r²SCAN+SOC predicts that Ca9Ag18Cd2Ga16 (space group I4mm) (close pair) has an average DOS within approximately ±0.4 eV of the Fermi level of 0.466 states/eV per atom.
PBEsol predicts that the neutral platinum vacancy (7-fold site) in Ag2La3Pt7 (space group C2/m) (36 atoms per supercell) has an average DOS within approximately ±0.4 eV of the Fermi level of 0.552 states/eV per atom.
vdW-DF2 gives a neutral tantalum antisite on the molybdenum site (site 2 of 2) in ordered TaMoS3.5Te0.5 (space group P3m1) (36 atoms per supercell) an average DOS within approximately ±0.4 eV of the Fermi level of 0.510 states/eV per atom.
r²SCAN gives the neutral gold vacancy (10-fold site) in AgAu7Ga2Sb2 (space group I4/mmm) (24 atoms per supercell) an average DOS within approximately ±0.4 eV of the Fermi level of 0.374 states/eV per atom.
r²SCAN+SOC predicts that epsilon-NTa (space group P-62m) has an average DOS within approximately ±0.4 eV of the Fermi level of 0.100 states/eV per atom.
PBEsol predicts that an iron-on-copper substitution (next to 12 Cu) in Al2CoCu4 (space group R-3m) (6.25% Fe-doped) has an average DOS within approximately ±0.4 eV of the Fermi level of 0.590 states/eV per atom, a spin polarization near the Fermi level of -25.69 %, a total magnetic moment per cell of 5.179 μB and a maximum site-projected spin moment of 2.725 μB.
HSEsol gives the neutral vanadium vacancy (site 2 of 2) in MnSi2V5 (space group P-4m2) (32 atoms per supercell) (remark: doubtful: the average over energy may be far from the value at the Fermi level itself, and can even change the other way) an average DOS within approximately ±0.4 eV of the Fermi level of 0.445 states/eV per atom.
HSE06 predicts that the neutral palladium vacancy (site 4 of 4) in BiNb2Pd9 (space group P4/mmm) (24 atoms per supercell) has an average DOS within approximately ±0.4 eV of the Fermi level of 0.488 states/eV per atom.
optB88-vdW predicts that Hf2V2SiGe (space group Cmcm) has an average DOS within approximately ±0.4 eV of the Fermi level of 0.594 states/eV per atom.
r²SCAN+SOC gives Ag6BaP2 (space group P4/mmm) an average DOS within approximately ±0.4 eV of the Fermi level of 0.230 states/eV per atom.
LDA gives a carbon-on-nitrogen substitution in AlNSc2 (space group P63/mmc) (25% C-doped) an average DOS within approximately ±0.4 eV of the Fermi level of 0.607 states/eV per atom.
rVV10 predicts that a neutral Hf vacancy in HfTaSe (space group P4/nmm) (24-atom cell) has an average DOS within approximately ±0.4 eV of the Fermi level of 0.624 states/eV per atom.
r²SCAN+rVV10 predicts that a hafnium-on-titanium substitution in Co3CuTaTi (space group R3m) (1 out of 4) has an average DOS within approximately ±0.4 eV of the Fermi level of 1.198 states/eV per atom.
BEEF-vdW gives a cadmium-on-vanadium substitution in spinel FeO4V2 (1 out of 8) an average DOS within approximately ±0.4 eV of the Fermi level of 0.658 states/eV per atom, a spin polarization near the Fermi level of -98.53 %, a total magnetic moment per cell of 2.998 μB and a maximum site-projected spin moment of 3.447 μB.
rev-vdW-DF2 predicts that Zr substituting for Ta in 1T-TaS2 (space group P-3m1) (25% Zr) has an average DOS within approximately ±0.4 eV of the Fermi level of 0.445 states/eV per atom.
PBEsol predicts that Y substituting for Sn in MnSn2 (space group I4/mcm) (1 in 16) has an average DOS within approximately ±0.4 eV of the Fermi level of 0.663 states/eV per atom, a spin polarization near the Fermi level of -29.76 %, a total magnetic moment per cell of 16.3 μB and a maximum site-projected spin moment of 2.481 μB.
r²SCAN predicts that MoTa3Zn8 (space group P3m1) has an average DOS within approximately ±0.4 eV of the Fermi level of 0.342 states/eV per atom.
HSE06 gives a bismuth-on-vanadium substitution in A15 CoV3 (1 out of 24) (remark: doubtful: the average over energy may be far from the value at the Fermi level itself, and can even change the other way) an average DOS within approximately ±0.4 eV of the Fermi level of 0.565 states/eV per atom.
WC gives an iridium-on-titanium substitution in L12 Al3Ti (25% Ir-doped) an average DOS within approximately ±0.4 eV of the Fermi level of 0.463 states/eV per atom.
PBEsol gives the neutral tantalum vacancy in C4Si3Ta (space group Amm2) (32 atoms per supercell) an average DOS within approximately ±0.4 eV of the Fermi level of 0.100 states/eV per atom.
r²SCAN+SOC gives Hf substituting for Nb in NbW4Mo (space group Amm2) (1 in 6) an average DOS within approximately ±0.4 eV of the Fermi level of 0.397 states/eV per atom.
r²SCAN gives a tungsten-on-hafnium substitution in Hf2Mg3 (space group R-3m) (1 out of 14) an average DOS within approximately ±0.4 eV of the Fermi level of 0.604 states/eV per atom.
LDA gives a lead-on-silver substitution in AgPd5Si (space group P4/mmm) (1 out of 4) an average DOS within approximately ±0.4 eV of the Fermi level of 0.516 states/eV per atom.
optB88-vdW gives α-Sn (space group Fd-3m) an average DOS within approximately ±0.4 eV of the Fermi level of 0.116 states/eV per atom.